Computed values

The (110) surface of La2Rh2Au in Cmmm, No. 65 (slab thickness = 11.4 Å) was studied in r2SCAN, where its average nearest-neighbor distance equals 2.749 Å, its slab thickness between the outermost nuclei equals 10.09 Å and its separation of the closest pair of atoms equals 2.670 Å.
Within r2SCAN, the (100) surface of EuHBr in P4/nmm, No. 129 (slab thickness = 8.1 Å) is found to have a largest atomic spin magnetic moment of 6.596 μB.